compound & system & theory & remark & result \\
\hline
elementary step N$_{2}$H$_{4}$* + F* → NH$_{2}$NH* + HF* on W(110) & - & rev-vdW-DF2 & - & N-H distance in the transition state (breaking bond) 1.92 Å; H-F distance in the transition state (forming bond) 0.97 Å; magnitude of the transition state's imaginary frequency (rigid slab) 194 cm-1; net Bader charge on the adsorbate in the transition state -0.55 e; zero-point correction to the forward barrier -0.09 eV \\
the reaction CNH2* → CNH* + H* on Si-terminated ZrSi2(021) (axes c < a < b) & - & rev-vdW-DF2 & - & N-H distance in the transition state (breaking bond) 1.51 Å; magnitude of the transition state's imaginary frequency (rigid slab) 954 cm-1; net Bader charge on the adsorbate in the transition state -1.49 e; zero-point correction to the forward barrier -0.23 eV \\
reaction MoH(NH3)Cp2* → MoH(NH2)Cp2* + H* on Mo/N-terminated β-Mo2N(001) & - & rev-vdW-DF2 & - & N-H distance in the transition state (breaking bond) 1.30 Å; magnitude of the transition state's imaginary frequency (rigid slab) 1028 cm-1; net Bader charge on the adsorbate in the transition state -0.98 e; zero-point correction to the forward barrier -0.03 eV \\
reaction NH$_{3}$* + F* → NH$_{2}$* + HF* on Si-terminated tetragonal MoSi$_{2}$(112) & - & rev-vdW-DF2 & - & N-H distance in the transition state (breaking bond) 1.46 Å; H-F distance in the transition state (forming bond) 1.06 Å; magnitude of the transition state's imaginary frequency (rigid slab) 88 cm-1; net Bader charge on the adsorbate in the transition state -0.79 e; zero-point correction to the forward barrier -0.10 eV \\
Langmuir–Hinshelwood step acac(a) + NH$_{3}$(a) → Hacac(a) + NH$_{2}$(a) over Ru(10$\bar{1}$1) & Hacac: acetylacetone (enol), acac: acetylacetonate & rev-vdW-DF2 & - & N-H distance in the transition state (breaking bond) 1.88 Å; O-H distance in the transition state (forming bond) 1.02 Å; magnitude of the transition state's imaginary frequency (rigid slab) 235 cm-1; net Bader charge on the adsorbate in the transition state -1.02 e; zero-point correction to the forward barrier -0.05 eV \\
*CHNH$_{2}$ → *CHNH + *H on Mo$_{3}$Si(110) (Si-terminated) & - & rev-vdW-DF2 & - & N-H distance in the transition state (breaking bond) 1.54 Å; magnitude of the transition state's imaginary frequency (rigid slab) 1249 cm-1; net Bader charge on the adsorbate in the transition state -1.26 e; zero-point correction to the forward barrier -0.23 eV \\
decomposition of chemisorbed or physisorbed Ti(NH)Br$_{3}$ to surface-bound TiNBr$_{3}$ and H on N/Ti-terminated TiN(100) & - & rev-vdW-DF2 & - & N-H distance in the transition state (breaking bond) 1.39 Å; magnitude of the transition state's imaginary frequency (rigid slab) 1465 cm-1; net Bader charge on the adsorbate in the transition state -0.93 e; zero-point correction to the forward barrier -0.11 eV \\
dissociation of adsorbed CH$_{3}$C(CH$_{2}$)NH into adsorbed CH$_{3}$C(CH$_{2}$)N and H on Cu(111) & - & rev-vdW-DF2 & - & N-H distance in the transition state (breaking bond) 1.61 Å; magnitude of the transition state's imaginary frequency (rigid slab) 1103 cm-1; net Bader charge on the adsorbate in the transition state -0.68 e; zero-point correction to the forward barrier -0.23 eV \\
H loss from Ta(NH)F$_{3}$* to give TaNF$_{3}$* and H* on the N-terminated (10$\bar{1}$1) facet of epsilon-TaN & - & rev-vdW-DF2 & - & N-H distance in the transition state (breaking bond) 1.40 Å; magnitude of the transition state's imaginary frequency (rigid slab) 1344 cm-1; net Bader charge on the adsorbate in the transition state -0.99 e; zero-point correction to the forward barrier -0.18 eV \\
*CH$_{3}$NH → *CH$_{3}$N + *H on NiSi$_{2}$(111) (Si-terminated) & - & rev-vdW-DF2 & - & N-H distance in the transition state (breaking bond) 1.59 Å; magnitude of the transition state's imaginary frequency (rigid slab) 1150 cm-1; net Bader charge on the adsorbate in the transition state -1.23 e; zero-point correction to the forward barrier -0.17 eV \\
decomposition of chemisorbed or physisorbed CNH$_{2}$ to surface-bound CNH and H on Co/Si-terminated CoSi(100) & - & rev-vdW-DF2 & - & N-H distance in the transition state (breaking bond) 1.36 Å; magnitude of the transition state's imaginary frequency (rigid slab) 1237 cm-1; net Bader charge on the adsorbate in the transition state -0.20 e; zero-point correction to the forward barrier -0.24 eV \\
the reaction CH3NH2* → CH3NH* + H* on Ni(111) & - & rev-vdW-DF2 & - & N-H distance in the transition state (breaking bond) 1.47 Å; magnitude of the transition state's imaginary frequency (rigid slab) 1175 cm-1; net Bader charge on the adsorbate in the transition state -0.13 e; zero-point correction to the forward barrier -0.21 eV \\
decomposition of chemisorbed or physisorbed CH$_{2}$NH$_{2}$ to surface-bound CH$_{2}$NH and H on Al/Ni-terminated NiAl(110) & - & rev-vdW-DF2 & - & N-H distance in the transition state (breaking bond) 1.62 Å; magnitude of the transition state's imaginary frequency (rigid slab) 516 cm-1; net Bader charge on the adsorbate in the transition state -1.00 e; zero-point correction to the forward barrier -0.25 eV \\
NH* + O* → OH* + N* on the mixed aluminum–iridium-terminated (110) surface of IrAl & - & rev-vdW-DF2 & - & N-H distance in the transition state (breaking bond) 1.44 Å; H-O distance in the transition state (forming bond) 1.18 Å; magnitude of the transition state's imaginary frequency (rigid slab) 1306 cm-1; net Bader charge on the adsorbate in the transition state -2.14 e; zero-point correction to the forward barrier -0.13 eV \\
elementary step hfac* + N$_{2}$H$_{4}$* → H(hfac)* + NH$_{2}$NH* over Ir(111) & Hhfac: hexafluoroacetylacetone (enol), hfac: hexafluoroacetylacetonate & rev-vdW-DF2 & - & N-H distance in the transition state (breaking bond) 1.50 Å; O-H distance in the transition state (forming bond) 1.13 Å; magnitude of the transition state's imaginary frequency (rigid slab) 635 cm-1; net Bader charge on the adsorbate in the transition state -0.88 e; zero-point correction to the forward barrier -0.10 eV \\
cleavage of hydrogen from surface-bound NH$_{2}$, with NH and H both staying adsorbed, on C54-TiSi$_{2}$(111) terminated by silicon & - & rev-vdW-DF2 & - & N-H distance in the transition state (breaking bond) 1.47 Å; magnitude of the transition state's imaginary frequency (rigid slab) 1343 cm-1; net Bader charge on the adsorbate in the transition state -1.26 e; zero-point correction to the forward barrier -0.20 eV \\
*CH$_{3}$CH(CH$_{3}$)NH$_{2}$ → *CH$_{3}$CH(CH$_{3}$)NH + *H on CoSi$_{2}$(111) (Si-terminated) & - & rev-vdW-DF2 & - & N-H distance in the transition state (breaking bond) 1.52 Å; magnitude of the transition state's imaginary frequency (rigid slab) 1099 cm-1; net Bader charge on the adsorbate in the transition state -0.45 e; zero-point correction to the forward barrier -0.24 eV \\
the reaction N2H4* + Br* → NH2NH* + HBr* on Mo(321) & - & rev-vdW-DF2 & a lower path, on which other bonds change too, may exist & N-H distance in the transition state (breaking bond) 2.51 Å; H-Br distance in the transition state (forming bond) 1.51 Å; magnitude of the transition state's imaginary frequency (rigid slab) 128 cm-1; net Bader charge on the adsorbate in the transition state -0.57 e; zero-point correction to the forward barrier -0.19 eV \\
NH_ads + O_ads -> OH_ads + N_ads on NbSi$_{2}$(10$\bar{1}$2) (Si-terminated) & - & rev-vdW-DF2 & - & N-H distance in the transition state (breaking bond) 1.34 Å; H-O distance in the transition state (forming bond) 1.27 Å; magnitude of the transition state's imaginary frequency (rigid slab) 1433 cm-1; net Bader charge on the adsorbate in the transition state -2.80 e; zero-point correction to the forward barrier -0.13 eV \\
reaction HMe-amd* → Me-amd* + H* on Al-terminated RuAl(100) & HMe-amd: N,N'-dimethylacetamidine, Me-amd: N,N'-dimethylacetamidinate & rev-vdW-DF2 & - & N-H distance in the transition state (breaking bond) 1.30 Å; magnitude of the transition state's imaginary frequency (rigid slab) 1204 cm-1; net Bader charge on the adsorbate in the transition state -0.73 e; zero-point correction to the forward barrier -0.17 eV \\
loss of one H atom from adsorbed NH$_{3}$ to the Rh(111) surface, leaving NH$_{2}$* and H*, at a CH$_{2}$CHCH$_{2}$ precoverage of 2.0 per nm² & slab area 1.01 × 10⁻¹⁴ cm² per cell & rev-vdW-DF2 & - & N-H distance in the transition state (breaking bond) 1.66 Å; magnitude of the transition state's imaginary frequency (rigid slab) 840 cm-1; net Bader charge on the adsorbate in the transition state -0.20 e; zero-point correction to the forward barrier -0.27 eV \\
elementary step NH$_{3}$* + I* ⟶ NH$_{2}$* + HI* on Ni-terminated δ-phase Ni$_{2}$Si(100) (axes b < a < c) & - & rev-vdW-DF2 & - & N-H distance in the transition state (breaking bond) 1.76 Å; H-I distance in the transition state (forming bond) 1.72 Å; magnitude of the transition state's imaginary frequency (rigid slab) 393 cm-1; net Bader charge on the adsorbate in the transition state -0.52 e; zero-point correction to the forward barrier -0.19 eV \\
the reaction NH* → H* + N* on Al-terminated Al3Ti(110) & - & rev-vdW-DF2 & - & N-H distance in the transition state (breaking bond) 1.54 Å; magnitude of the transition state's imaginary frequency (rigid slab) 1288 cm-1; net Bader charge on the adsorbate in the transition state -2.12 e; zero-point correction to the forward barrier -0.18 eV \\
dissociation of adsorbed CH$_{3}$NH$_{2}$ into adsorbed CH$_{3}$NH and H on Co(0001) & - & rev-vdW-DF2 & - & N-H distance in the transition state (breaking bond) 1.46 Å; magnitude of the transition state's imaginary frequency (rigid slab) 1153 cm-1; net Bader charge on the adsorbate in the transition state -0.20 e; zero-point correction to the forward barrier -0.21 eV \\
decomposition of chemisorbed or physisorbed NH$_{2}$ to surface-bound NH and H on Al/Sc-terminated Al$_{3}$Sc(111) & - & rev-vdW-DF2 & - & N-H distance in the transition state (breaking bond) 1.36 Å; magnitude of the transition state's imaginary frequency (rigid slab) 1393 cm-1; net Bader charge on the adsorbate in the transition state -1.43 e; zero-point correction to the forward barrier -0.18 eV \\